Calculated properties

PBEsol+SOC gives rhombohedral MnCr<sub>2</sub>SnO<sub>6</sub> (space group R3) a maximum atom-resolved spin moment of 4.330 Bohr magnetons and a maximum absolute m<sub>orb</sub> over all atomic sites of 0.033 Bohr magnetons.
DFT-HSE06 predicts that monoclinic InFeGaF<sub>6</sub> (space group C2) (AFM ↑↓↑↓) has a maximum atom-resolved spin moment of 3.493 Bohr magnetons and a ΔE vs. the FM-start solution of -0.309 meV per Fe atom.
DFT-HSE06 predicts that triclinic CuCoCl<sub>3</sub>I (space group P1) has a maximum atom-resolved spin moment of 2.594 Bohr magnetons.
LDA+U predicts that NpOI (space group P4/nmm) has a maximum atom-resolved spin moment of 3.375 Bohr magnetons.